First-principles data

Q: What does HSE06 give for CuSmSrTe₃ in Cmcm (remark: 4f levels left out)?
A: The computed band gap is 1.12 eV.

Q: What does r2SCAN+rVV10 give for TaRb₅S₄F₂ in Amm2?
A: The computed band gap is 3.37 eV.

Q: What does r2SCAN+rVV10 give for C₁₅H₉F₅N₂O₂SSe in P1̄?
A: The computed band gap is 2.00 eV.

Q: What does r²SCAN give for Mg₂SrS₃ in P3̄m1?
A: The computed band gap is 3.00 eV.

Task: estimate the HSE06 result for ThBa₂PoO₆ in R3̄.
Answer: computed band gap 4.03 eV

Task: estimate the HSE06 result for Al₂Bi₂SrO₇ in R32.
Answer: computed band gap 4.59 eV

Q: What does HSE06 give for PdF₅ in C2/c?
A: The computed band gap is 1.41 eV.

Q: What does HSE06 give for C₁₂H₁₁Cl₂N₅O₂ in P1̄?
A: The computed band gap is 3.83 eV.

Q: What does HSE06 give for AmCN₂Cl in P2₁/m?
A: The computed band gap is 2.13 eV.

Task: estimate the HSE06 result for Ga₂SiF₆ in Pnnm.
Answer: computed band gap 4.96 eV

Task: estimate the r2SCAN+rVV10 result for Zr₃Hf₂P₂Te₄ in R3̄m.
Answer: computed band gap 0.00 eV

Q: What does HSE06 give for Nb₂TaO₇F in Cmmm?
A: The computed band gap is 3.21 eV.

Task: estimate the HSE06 result for Cd₃NaRbS₄ in Cm.
Answer: computed band gap 2.36 eV

Task: estimate the HSE06 result for C5H11NO in Fdd2.
Answer: computed band gap 6.17 eV

Q: What does r2SCAN+rVV10 give for At₄Cl in P1?
A: The computed band gap is 1.14 eV.

Q: What does HSE06 give for SnBa₂SbSe₅ in Cmc2₁?
A: The computed band gap is 0.00 eV.

Q: What does HSE06 give for HfPtSr₂O₆ in C2/m?
A: The computed band gap is 3.49 eV.

Q: What does r²SCAN give for Hf2PtAu in P21/m?
A: The computed band gap is 0.00 eV.

Q: What does HSE06 give for Co₂F₅ in P1̄?
A: The computed band gap is 1.89 eV.

Q: What does HSE06 give for Pu₂NpLi₃Te₆ in C2/m?
A: The computed band gap is 1.03 eV.

Q: What does HSE06 give for KFr₂I₃ in P3̄m1?
A: The computed band gap is 4.59 eV.

Q: What does HSE06 give for OsNa₃K₂O₆ in C2/m?
A: The computed band gap is 1.46 eV.

Task: estimate the HSE06 result for InSb3(PO4)6 in Pc.
Answer: computed band gap 4.91 eV

Q: What does HSE06 give for SnBa₂GeSe₅ in Cmc2₁?
A: The computed band gap is 0.00 eV.

Task: estimate the HSE06 result for Ni₄Hf₃P₄ in Immm.
Answer: computed band gap 0.00 eV

Q: What does HSE06 give for C34H31NO2 in P1?
A: The computed band gap is 4.91 eV.

Task: estimate the HSE06 result for Sc₄NIBr₄ in C2/m.
Answer: computed band gap 0.00 eV

Q: What does r²SCAN give for Ir₃NiSr₂Ge₄ in P4̄m2?
A: The computed band gap is 0.00 eV.

Q: What does HSE06 give for MnTlBrCl₂ in P4/mmm?
A: The computed band gap is 4.60 eV.

Task: estimate the HSE06 result for YSiS₃ in P2₁/c.
Answer: computed band gap 3.05 eV

Task: estimate the HSE06 result for PbSnIBr3 in Cmcm.
Answer: computed band gap 2.32 eV

Q: What does r²SCAN give for AlIn₂Ti₅ in I4/mmm?
A: The computed band gap is 0.00 eV.